monoclinic hafnia, Mg_Hf, net magnetization 1 μB (q = +1), 0 μB (q = 0) by DD-r2SCAN (remark: the same atoms are lower as another defect; the host also self-traps holes; from an extrapolated curve; such barriers missed their lab check, and real ones can be far lower) → classical hole capture barrier at charge 0 from the configuration coordinate diagram 0.00 eV, Eb (Marcus), hole capture, q = 0 0.01 eV